DFT results

The reaction Zr(NMe2)* + 3 F* → Zr vacancy + ZrF3(NMe2)(g) at a top Zr atom (originally bonded to 6 F; already out on the surface, 6.4 Å from its lattice site) on F-covered monoclinic ZrO2(-111), 18.0 F atoms/nm² (for a reconstructed variant of the surface, lateral cell area 1.33 nm²) was studied in rev-vdW-DF2//r²SCAN+rVV10 (remark: not checked against measurements; includes a rearrangement of the surface; the surface has many rebuilt forms, and lower ones may exist; the surface is metastable, as it has a lower form), where its ΔE_des of the etch product equals 2.27 eV.